Simulation summary

Crystal	System	Theory	Remark	Result
amorphous HfO$_{2}$ film surface with an areal OH density of 6.7/nm²	reaction O-H* + Hf(NMe2)4 → O-Hf(NMe2)3* + HNMe2 (Hf(NMe2)4 = tetrakis(dimethylamido)hafnium) at a full inhibitor layer of benzoic acid (bound by PhCOOH + OH* → C7H5O2* + H2O; 5.0 per nm²), less one molecule per cell,, simulation cell cross-section 1.19 nm²	optB88-vdW//r2SCAN+rVV10	not checked against measurements; a higher saddle may lie on the way; a surface atom is drawn up, over an unknown barrier; an unconfirmed saddle; one patch of a glass that a learned potential made; the inhibitors move aside, over an unknown barrier	transition-state energy relative to the separated reactants 1.70 eV; reaction barrier from the adsorbed state 2.70 eV; change in transition-state energy on inhibition, inhibited minus uninhibited, most favourable site on each surface 3.72 eV
bare (110) face of tungsten	reaction HfCpCl3 → C5H4Cl3Hf* + H* (by C-H scission; HfCpCl3 = trichloro(cyclopentadienyl)hafnium) at a full inhibitor layer of butanethiol (bound by BuSH → C4H9S* + ½ H2; 6.1 per nm²), less one molecule per cell,, simulation cell cross-section 1.48 nm²	r2SCAN+rVV10	the inhibitors move aside, over an unknown barrier; the reference layer relaxed to a lower form	q$_{B}$(reacting C, TS) from Bader charge analysis -0.54 e; q$_{B}$(reacting H, TS) from Bader charge analysis -0.06 e
clean (100) surface of TiN	reaction C8H17S* + H2 → OctSH + H* at a full inhibitor layer of 1-octanethiol (bound by OctSH → C8H17S* + ½ H2; 5.6 per nm²), 1.78 nm² periodic slab, gas held at 10 Pa	transition-state theory on r2SCAN+rVV10	this method missed its lab check on layers' densities and losses; a higher saddle may lie on the way	log10 k$_{r}$ (reverse reaction, k$_{r}$ in s⁻¹) at 250 °C 12.4; log10 of the reaction probability at 250 °C -18.4
amorphous SiO$_{2}$ film surface with an areal OH density of 4.1/nm²	reaction [C6H5O3P]H* + MoO2Cl2 → [C6H5O3P]MoO2Cl* + HCl at a full inhibitor layer of phenylphosphonic acid (bound by PhPO3H2 + OH* → PC6H6O3* + H2O; 3.4 per nm²), less one molecule per cell,, 1.45 nm² periodic slab, gas held at 10 Pa	transition-state theory on r2SCAN+rVV10	not checked against measurements; a chelated product may be lower; one patch of a glass that a learned potential made; the slab has a lower form; with estimated vibrations	log10 of the site-normalized net reaction rate in s⁻¹ at 250 °C, with competing channels neglected 2.3; log10 of the site-normalized net reaction rate in s⁻¹ at 400 °C, with competing channels neglected 1.6; log10 of the site-normalized net reaction rate in s⁻¹ at 550 °C, with competing channels neglected 1.2